DFT results

[DFT-r2SCAN] CoAl2Cr3S8 (R3m, no. 160), at 600 K: frequency below which heat is carried in 100 nm grains (50%) = 79 cm-1, frequency below which heat is carried in 100 nm grains (90%) = 188 cm-1
[HSE06 + spin-orbit coupling] In2GeS4 (Pnma, no. 62), electrons in the conduction band: highest power factor over relaxation time (300 K) = 2.3 ×10¹⁰ W/(m K² s), highest power factor over relaxation time (600 K) = 7.1 ×10¹⁰ W/(m K² s), highest power factor over relaxation time (900 K) = 16 ×10¹⁰ W/(m K² s)
[DFT-r2SCAN] cubic CsMgPO4·6H2O (remark: has imaginary modes; without LO-TO splitting): highest zone-center phonon frequency = 3328 cm-1
[r²SCAN+U and HSE06] FeGeO3 clinopyroxene (C2/c, no. 15): static dielectric constant = 8.8